Simulation summary

P-type conduction in orthorhombic LaGaOS2 [Pbcm, no. 57] was studied in HSE06 + spin-orbit coupling, where its Seebeck coefficient at 300 K (doping 1e+18 per cm³) equals 621 μV/K, its Seebeck coefficient at 300 K (doping 1e+19 per cm³) equals 422 μV/K, its Seebeck coefficient at 300 K (doping 1e+20 per cm³) equals 225 μV/K and its Seebeck coefficient at 300 K (doping 1e+21 per cm³) equals 48 μV/K.

Within r2SCAN + spin-orbit coupling, p-type conduction in pyrite-type zinc diselenide (remark: The undoped crystal's own electrons and holes change the coefficient by 10 μV/K or more up to 10¹⁸ per cm³ at 900 K, and the second set's often at heavier doping and lower temperature too. Those values hang on the gap, and on giving electrons and holes the same relaxation time. r2SCAN usually makes a gap too narrow. HSE06 gives these bands a gap of 1.64 eV) is found to have a Seebeck coefficient at 300 K (doping 1e+18 per cm³) of 539 μV/K, a Seebeck coefficient at 300 K (doping 1e+19 per cm³) of 343 μV/K, a Seebeck coefficient at 300 K (doping 1e+20 per cm³) of 159 μV/K and a Seebeck coefficient at 300 K (doping 1e+21 per cm³) of 43 μV/K.

Within HSE06 + spin-orbit coupling, electrons in the conduction band of tetragonal BaAgSF [P4/nmm, no. 129] is found to have a Seebeck coefficient at 300 K (doping 1e+18 per cm³) of -377 μV/K, a Seebeck coefficient at 300 K (doping 1e+19 per cm³) of -189 μV/K and a Seebeck coefficient at 300 K (doping 1e+20 per cm³) of -58 μV/K.

Within r2SCAN + spin-orbit coupling, electrons in the conduction band of monoclinic SrBiO3 [C2/c, no. 15] (remark: The undoped crystal's own electrons and holes change the coefficient by 10 μV/K or more up to 10¹⁸ per cm³ at 900 K, and the second set's often at heavier doping and lower temperature too. Those values hang on the gap, and on giving electrons and holes the same relaxation time. r2SCAN usually makes a gap too narrow. HSE06 gives these bands a gap of 1.29 eV) is found to have a Seebeck coefficient at 300 K (doping 1e+18 per cm³) of -451 μV/K, a Seebeck coefficient at 300 K (doping 1e+19 per cm³) of -257 μV/K, a Seebeck coefficient at 300 K (doping 1e+20 per cm³) of -96 μV/K and a Seebeck coefficient at 300 K (doping 1e+21 per cm³) of -35 μV/K.

P-type conduction in hexagonal SrHfSi3O9 [P-6c2, no. 188] was studied in r2SCAN + spin-orbit coupling, where its Seebeck coefficient at 300 K (doping 1e+18 per cm³) equals 707 μV/K, its Seebeck coefficient at 300 K (doping 1e+19 per cm³) equals 508 μV/K, its Seebeck coefficient at 300 K (doping 1e+20 per cm³) equals 310 μV/K and its Seebeck coefficient at 300 K (doping 1e+21 per cm³) equals 116 μV/K.

Electrons in the conduction band of orthorhombic Ba2Ag2ZnO2Se2 [Cmce, no. 64] was studied in HSE06 + spin-orbit coupling, where its Seebeck coefficient at 300 K (doping 1e+18 per cm³) equals -322 μV/K, its Seebeck coefficient at 300 K (doping 1e+19 per cm³) equals -142 μV/K and its Seebeck coefficient at 300 K (doping 1e+20 per cm³) equals -39 μV/K.

Within r2SCAN + spin-orbit coupling, electrons in MgHgSn2P4 [I-4] is found to have a Seebeck coefficient at 300 K (doping 1e+18 per cm³) of -204 μV/K, a Seebeck coefficient at 300 K (doping 1e+19 per cm³) of -69 μV/K and a Seebeck coefficient at 300 K (doping 1e+20 per cm³) of -49 μV/K.

Electrons in the conduction band of rhombohedral Cd4TeS3 [R3m, no. 160] was studied in r2SCAN + spin-orbit coupling (remark: The undoped crystal's own electrons and holes change the coefficient by 10 μV/K or more up to 10¹⁸ per cm³ at 300 K, up to 10¹⁹ at 600 K and up to 10¹⁹ at 900 K, and the second set's often at heavier doping and lower temperature too. Those values hang on the gap, and on giving electrons and holes the same relaxation time. r2SCAN usually makes a gap too narrow. HSE06 gives these bands a gap of 0.37 eV), where its Seebeck coefficient at 300 K (doping 1e+18 per cm³) equals -61 μV/K, its Seebeck coefficient at 300 K (doping 1e+19 per cm³) equals -86 μV/K and its Seebeck coefficient at 300 K (doping 1e+20 per cm³) equals -26 μV/K.